Calculated properties

Compound & Space group & Theory & Result \\
\hline
C$_{20}$H$_{30}$Cl$_{2}$O$_{2}$P$_{2}$Pt & P-1, no. 2 & r2SCAN+rVV10 & electrons per atom (filled shells, P 3p) 2.3; band centre from the valence band top (filled shells, P 3p) -4.46 eV; electrons per atom (filled shells, O 2p) 4.9; band centre from the valence band top (filled shells, O 2p) -4.77 eV; electrons per atom (filled shells, Cl 3p) 5.4; band centre from the valence band top (filled shells, Cl 3p) -2.48 eV \\
Mn2PaO6 & I4/mmm & r2SCAN+U & electrons per atom (filled shells, O 2p) 4.8; band centre from the Fermi level (filled shells, O 2p) -3.17 eV \\
C$_{13}$H$_{22}$B$_{2}$N$_{2}$Zn & P-1, no. 2 & r2SCAN+rVV10 & electrons per atom (filled shells, B 2p) 2.9; band centre from the valence band top (filled shells, B 2p) -0.88 eV; electrons per atom (filled shells, C 2p) 2.9; band centre from the valence band top (filled shells, C 2p) -3.95 eV \\
Ag$_{6}$ZrF$_{12}$ & R-3, no. 148 & r²SCAN & electrons per atom (filled shells, Ag 4d) 9.7; band centre from the Fermi level (filled shells, Ag 4d) -1.68 eV; electrons per atom (filled shells, Zr 4d) 1.5; band centre from the Fermi level (filled shells, Zr 4d) -5.60 eV; electrons per atom (filled shells, F 2p) 5.6; band centre from the Fermi level (filled shells, F 2p) -4.37 eV \\
Gd$_{2}$Ir$_{3}$Al$_{9}$ & Cmcm, no. 63 & r²SCAN & electrons per atom (filled shells, Gd 5d) 2.5; band centre from the Fermi level (filled shells, Gd 5d) -2.44 eV; electrons per atom (filled shells, Gd 4f) 7.0; band centre from the Fermi level (filled shells, Gd 4f) -4.98 eV; electrons per atom (filled shells, Ir 5d) 8.2; band centre from the Fermi level (filled shells, Ir 5d) -3.17 eV \\
Ta4AuGaC2 & P-6m2 & r²SCAN & electrons per atom (filled shells, Ga 4p) 2.2; band centre from the Fermi level (filled shells, Ga 4p) -3.55 eV; electrons per atom (filled shells, C 2p) 3.3; band centre from the Fermi level (filled shells, C 2p) -5.36 eV \\
Sc$_{4}$CS$_{2}$ & Cmmm, no. 65 & r²SCAN & electrons per atom (filled shells, Sc 3d) 1.9; band centre from the Fermi level (filled shells, Sc 3d) -2.68 eV; electrons per atom (filled shells, C 2p) 3.5; band centre from the Fermi level (filled shells, C 2p) -2.59 eV; electrons per atom (filled shells, S 3p) 4.7; band centre from the Fermi level (filled shells, S 3p) -5.38 eV \\
WMoNiRu & Pmmm, no. 47 & r²SCAN & electrons per atom (filled shells, W 5d) 4.9; band centre from the Fermi level (filled shells, W 5d) -3.07 eV; electrons per atom (filled shells, Mo 4d) 5.3; band centre from the Fermi level (filled shells, Mo 4d) -2.99 eV; electrons per atom (filled shells, Ni 3d) 8.7; band centre from the Fermi level (filled shells, Ni 3d) -2.23 eV \\
β-magnesium molybdate & - & r²SCAN & electrons per atom (filled shells, Mo 4d) 3.4; band centre from the valence band top (filled shells, Mo 4d) -3.75 eV; electrons per atom (filled shells, O 2p) 4.9; band centre from the valence band top (filled shells, O 2p) -2.10 eV \\
Zr$_{6}$Cu$_{5}$Al & Immm, no. 71 & r²SCAN & electrons per atom (filled shells, Zr 4d) 3.2; band centre from the Fermi level (filled shells, Zr 4d) -1.99 eV; electrons per atom (filled shells, Cu 3d) 9.6; band centre from the Fermi level (filled shells, Cu 3d) -3.34 eV; electrons per atom (filled shells, Al 3p) 2.6; band centre from the Fermi level (filled shells, Al 3p) -2.50 eV \\
Yb(O2)F2 & C2/m & r2SCAN+rVV10 & electrons per atom (filled shells, F 2p) 5.6; band centre from the valence band top (filled shells, F 2p) -4.90 eV \\
Sc$_{2}$Ru$_{5}$GeSi$_{2}$ & P4/mbm, no. 127 & r²SCAN & electrons per atom (filled shells, Sc 3d) 1.7; band centre from the Fermi level (filled shells, Sc 3d) -2.16 eV; electrons per atom (filled shells, Ru 4d) 7.6; band centre from the Fermi level (filled shells, Ru 4d) -2.43 eV; electrons per atom (filled shells, Ge 4s) 1.3; band centre from the Fermi level (filled shells, Ge 4s) -9.47 eV \\